First-principles data

| formula | space group | functional | remark | formation energy [eV per atom] |
|---|---|---|---|---|
| MoGaB4 | P6/mmm, no. 191 | MACE-MPA-0 (machine-learned potential) | - | -0.04 |
| TeSe2 | Cmmm | r²SCAN+D3(BJ) | - | 0.08 |
| Ge13C | I-4m2 | LDA | - | 0.20 |
| SrZnAsH | P3m1, no. 156 | PBEsol | - | -0.73 |
| Bi2Cl2I3Br | P1 | PET-OMat-S+D3(BJ) (machine-learned potential) | - | -0.98 |
| RhPd2In3 | P4/mmm, no. 123 | rVV10 | - | -0.40 |
| CaYZn2Ga4 | Amm2 | AM05 | doubtful: it includes the strain energy of another functional's geometry | -0.47 |
| SrLaAg2Pb2 | P-3m1 | r²SCAN | - | -0.54 |
| HfRu2In | Fm-3m, no. 225 | r²SCAN | - | -0.49 |
| TiWCoCu | Pmmm, no. 47 | HSE06 | - | 0.33 |
| Ca3LaFe4C4 | I4mm, no. 107 | HSE06 | - | 0.34 |
| AgAlS2 | P3m1, no. 156 | PBEsol | - | -0.73 |
| Ni2Ge2STe3 | R3m | N12 | - | -0.13 |
| BeZnI2Br2 | C2 | SevenNet-l3i5+D3(BJ) (machine-learned potential) | - | -0.96 |
| TiW2 | Fd-3m, no. 227 | r²SCAN | - | 0.04 |
| Ni2PdSn | P63/mmc, no. 194 | BEEF-vdW | - | -0.15 |